DFT results

We ran GGA-PBE on RuAl2Co (space group Fm-3m) (at 20 GPa) and found that its density of states N(E) averaged over approximately E_F ± 0.2 eV is 0.456 states/eV per atom and its average electron speed at the Fermi level is 5.122 10⁵ m/s.
When Ag₂ScAu (space group Fm-3m) is calculated with GGA-PBEsol, the density of states N(E) averaged over approximately E_F ± 0.2 eV is 0.630 states/eV per atom and the average electron speed at the Fermi level is 5.527 10⁵ m/s.
When cadmium tin nitride (CdSnN₂) (space group R3m) is calculated with GGA-PBE, the density of states N(E) averaged over approximately E_F ± 0.2 eV is 0.171 states/eV per atom and the average electron speed at the Fermi level is 1.863 10⁵ m/s.
We ran GGA-PBE on D022 tantalum trialuminide (space group I4/mmm) and found that its density of states N(E) averaged over approximately E_F ± 0.2 eV is 0.167 states/eV per atom and its average electron speed at the Fermi level is 3.440 10⁵ m/s.
When Mo₂WTa (space group P2/m) (-2% biaxial strain in the (001) plane) is calculated with SCAN, the density of states N(E) averaged over approximately E_F ± 0.2 eV is 0.405 states/eV per atom and the average electron speed at the Fermi level is 7.761 10⁵ m/s.
When CSi7 (space group Cm) (+1.5% biaxial strain in the (001) plane) is calculated with GGA-PBE, the density of states N(E) averaged over approximately E_F ± 0.2 eV is 0.052 states/eV per atom.
We ran MS2 on Cs (space group Im-3m) and found that its density of states N(E) averaged over approximately E_F ± 0.2 eV is 1.238 states/eV per atom and its average electron speed at the Fermi level is 5.745 10⁵ m/s.
When WAsBr (space group P-6m2) is calculated with rSCAN, the density of states N(E) averaged over approximately E_F ± 0.2 eV is 0.697 states/eV per atom.